DFT results

[PBEsol on HSE06 geometries] amorphous SiO2 film on amorphous InGaZnO4, interstitial O (charge 0; 1.6 Å into the amorphous SiO2 from the interface; nearest its centre are O at 0.0 Å, O at 1.4 Å and Si at 1.7 Å) in a stack (remark: atoms' shifts narrowly missed their lab check; one small model of the interface): initial-state shift in the 2p binding energy of one zinc atom caused by the defect centered 3.7 Å away = 0.04 eV, initial-state shift in the 2p binding energy of one silicon atom caused by the defect centered 3.7 Å away = 0.06 eV, initial-state shift in the 1s binding energy of one oxygen atom caused by the defect centered 3.8 Å away = -0.05 eV
[PBEsol on HSE06 geometries] amorphous HfO2 film on amorphous In3GaZn2O8, Al on In's site with added H (charge +1; 0.6 Å into the amorphous In3GaZn2O8 from the interface; nearest its centre are O at 1.1 Å, Al at 1.3 Å and H at 1.3 Å) in a stack (remark: atoms' shifts narrowly missed their lab check; one small model of the interface): initial-state shift in the 2p binding energy of one zinc atom caused by the defect centered 3.5 Å away = 0.19 eV, initial-state shift in the 4f binding energy of one hafnium atom caused by the defect centered 3.6 Å away = 0.13 eV, initial-state shift in the 1s binding energy of one oxygen atom caused by the defect centered 3.7 Å away = -0.05 eV, initial-state shift in the 2p binding energy of one gallium atom caused by the defect centered 3.8 Å away = 0.16 eV, initial-state shift in the 4f binding energy of one hafnium atom caused by the defect centered 4.0 Å away = 0.11 eV